Calculated properties

| Compound | Case | Functional | Remark | Result |
|---|---|---|---|---|
| amorphous Ga-Zn-O with Ga:Zn = 1:5 | Zn atom (bonded to 4 O at 1.93 to 2.12 Å), defect-free, melt-quenched sample 6 | HSE06 on r2SCAN geometries | such values missed their lab check; a learned potential made the glass | C_Q(⁶⁷Zn) 24.9 MHz |
| amorphous oxide with a metal composition of In:Ga:Zn = 1:3:6 | Zn atom (with a share of the trapped electrons; neighbours O at 1.95, 2.06 and 2.10 Å; nearest metal Zn at 2.42 Å; 2.85 Å from the defect) at interstitial H (charge -1; as a hydroxyl; nearest metals Zn at 2.6 Å, Zn at 2.7 Å, Zn at 2.9 Å, Ga at 3.0 Å and In at 3.2 Å) | LAK on r2SCAN geometries | such values missed their lab check; a learned potential made the glass; it may ionize in a larger cell; metals trap two of the electrons, and in HSE06 such forms are almost never as stable as charge +1 | C_Q(⁶⁷Zn) -20.9 MHz; electric-field-gradient (EFG) asymmetry η 0.71 |
| amorphous In-Ga-Zn oxide (In:Ga:Zn = 2:1:3) | Zn atom (bonded to 4 O; 3.10 Å from the defect) at an O vacancy holding one H (charge +1; as H on metal; the missing O was bonded to 1 In, 1 Ga and 1 Zn; nearest metals Zn at 1.9 Å, In at 2.2 Å, In at 3.0 Å, Zn at 3.1 Å and Zn at 3.1 Å) | DFT-r2SCAN | such values missed their lab check; a learned potential made the glass; includes a lasting rearrangement of the glass; the sign means little, as η is near 1 | C_Q(⁶⁷Zn) -17.7 MHz; electric-field-gradient (EFG) asymmetry η 0.90 |
| amorphous Ga-Zn-O with Ga:Zn = 1:2 | Zn atom (bonded to 4 O at 1.89 to 2.05 Å), defect-free, melt-quenched sample 7 | DFT-r2SCAN | such values missed their lab check; a learned potential made the glass | C_Q(⁶⁷Zn) 20.7 MHz; electric-field-gradient (EFG) asymmetry η 0.46 |
| amorphous In-Zn-O with In:Zn = 1:2 | Zn atom (bonded to 4 O at 1.95 to 2.01 Å), defect-free, melt-quenched sample 3 | DFT-r2SCAN | such values missed their lab check; a learned potential made the glass | C_Q(⁶⁷Zn) 17.9 MHz; electric-field-gradient (EFG) asymmetry η 0.19 |
| amorphous In-Ga-Zn oxide (In:Ga:Zn = 1:1:2) | Zn atom (bonded to 4 O; 3.51 Å from the defect) at an O vacancy (charge 0; the missing O was bonded to 2 Ga and 1 Zn; nearest metals Ga at 1.5 Å, Ga at 1.7 Å, Zn at 2.0 Å, Zn at 3.5 Å and Ga at 3.6 Å) | DFT-r2SCAN | such values missed their lab check; a learned potential made the glass | C_Q(⁶⁷Zn) -12.0 MHz; electric-field-gradient (EFG) asymmetry η 0.82 |
| amorphous In-Zn-O with In:Zn = 1:5 | Zn atom (bonded to 4 O; 3.53 Å from the defect) at an O vacancy holding two H (charge 0; as two H on metals; the missing O was bonded to 2 In and 2 Zn; nearest metals Zn at 2.1 Å, Zn at 2.1 Å, In at 2.2 Å, In at 2.8 Å and Zn at 3.2 Å) | DFT-r2SCAN | such values missed their lab check; a learned potential made the glass | C_Q(⁶⁷Zn) 8.4 MHz; electric-field-gradient (EFG) asymmetry η 0.88 |
| amorphous Ga-Zn-O with Ga:Zn = 1:1 | Zn atom (bonded to 4 O; 2.44 Å from the defect) at interstitial H (charge -1; as a hydroxyl; nearest metals Zn at 2.4 Å, Zn at 2.4 Å, Zn at 2.5 Å, Zn at 2.6 Å and Ga at 2.7 Å) | LAK on r2SCAN geometries | such values missed their lab check; a learned potential made the glass; metals trap two of the electrons; includes a lasting rearrangement of the glass | C_Q(⁶⁷Zn) -17.0 MHz |
| amorphous In-Zn-O with In:Zn = 1:1 | Zn atom (bonded to 5 O; 3.96 Å from the defect) at an O vacancy with one H 2.3 Å away (charge -1; as H on metal; the missing O was bonded to 1 In and 3 Zn; the metals nearest to the vacant site are In at 1.5 Å, Zn at 1.7 Å, Zn at 1.9 Å, Zn at 2.4 Å and Zn at 3.4 Å) | DFT-r2SCAN | such values missed their lab check; a learned potential made the glass; it may ionize in a larger cell; metals trap two of the electrons, and in HSE06 such forms are almost never as stable as charge +1; the sign means little, as η is near 1 | C_Q(⁶⁷Zn) -20.0 MHz; electric-field-gradient (EFG) asymmetry η 0.93 |